Calculated properties

r2SCAN+rVV10 run on SnCuSb2 (I-42d) finished: unscreened Drude plasma frequency ħω_p = 4.27 eV, minimum unscreened ħω_p over polarizations = 4.22 eV, lowest plasmon energy = 14.05 eV, solar absorptance of an opaque sample = 53 %, daylight transmittance of a 10 nm film = 42 %, width of the hyperbolic region = 0.00 eV
r2SCAN+U run on Ti2MnO5 (C2/c) finished: electron effective mass m* = 2.10 m_0
r2SCAN+rVV10 run on TlAgPo (Pnma) finished: minimum Ag–Po interatomic distance = 2.88 angstrom, minimum Ag–Tl interatomic distance = 3.38 angstrom
r2SCAN meta-GGA run on AlZnPtSr (R3m) finished: absolute value of eQV_zz/h at the zinc nucleus = 27.9 MHz, highest-frequency Zn NQR line = 8.37 MHz, electric field gradient V_zz at Al = 5.00 ×10²¹ V/m², Al-site field-gradient asymmetry parameter = 0.00, absolute value of eQV_zz/h at the aluminum nucleus = 17.7 MHz, highest-frequency Al NQR line = 5.31 MHz
r2SCAN meta-GGA run on Ni3Zn2Al (P4/mmm) finished: ε_2^inter(0.5 eV) = 47, ε_2^inter(0.75 eV) = 19, ε_2^inter(1 eV) = 15, ε_2^inter(1.25 eV) = 14, ε_2^inter(1.5 eV) = 14, ε_2^inter(2 eV) = 11
HSE06 hybrid DFT run on Pd2N2F3 (C2/m) finished: computed min. direct gap = 0.86 eV
r2SCAN meta-GGA run on VZrGe (I4/mmm) finished: n(Ge 4p) per atom summed over filled states = 3.2, DOS-weighted average of E − E_F over occupied Ge 4p states = -2.95 eV
r2SCAN meta-GGA run on GaAu5Ag6 (C2/m) finished: plasma energy ħω_p = 7.00 eV, rms Fermi velocity ⟨v_F²⟩^(1/2) = 10.8 ×10⁵ m/s, ρλ = 11.4 ×10⁻¹⁶ Ω m², ħω_p,min = 6.63 eV, maximum Drude plasma frequency = 7.26 eV, ρλ product along the best axis = 10.3 ×10⁻¹⁶ Ω m²
r2SCAN meta-GGA run on Ni2ScLaSi2 (P-3m1) finished: La 5d partial density of states at the Fermi level per eV per La atom = 0.59, La 4f partial density of states at the Fermi level per eV per La atom = 0.062, Sc 3d partial density of states at the Fermi level per eV per Sc atom = 0.26, Ni 3d partial density of states at the Fermi level per eV per Ni atom = 0.40, Si 3p partial density of states at the Fermi level per eV per Si atom = 0.29
r2SCAN+rVV10 shifted to the HSE06 gap run on CrSc2Tl3Se6 (C2/m) finished: a-axis refractive index at 589 nm = 3.40, RI at 589 nm (along b) = 3.40, RI (λ = 589 nm, ⊥ ab plane) = 3.71
r2SCAN+rVV10 run on In2Li2SiSe6 (Cc) finished: shear elastic modulus = 16.8 GPa, Young modulus = 42.1 GPa, Poisson coefficient = 0.25, mass density = 4.47 g/cm3, bulk modulus B = 27.9 GPa, universal elastic anisotropy index = 0.30; vs expt.: density 4.489 g/cm³ (monoclinic, from X-ray cell)
r2SCAN+rVV10 run on Ti3Te4Se2 (P3m1) finished: average Bader charge of Ti = 1.55 e, average Bader charge of Te = -0.70 e, average Bader charge of Se = -0.93 e